Computed values

NiAsSe (Pmn21) | PBEsol+DMFT | highest long-lived on-site d-electron moment in the paramagnetic (PM) phase: 0.117 μ_B | largest equal-time local magnetic moment of any d shell: 1.048 μ_B | quasi-particle mass in units of the bare band mass: 1.234
V6WGe (Pm-3) | PBEsol+DMFT | highest long-lived on-site d-electron moment in the paramagnetic (PM) phase: 0.186 μ_B | largest equal-time local magnetic moment of any d shell: 1.871 μ_B | quasi-particle mass in units of the bare band mass: 1.233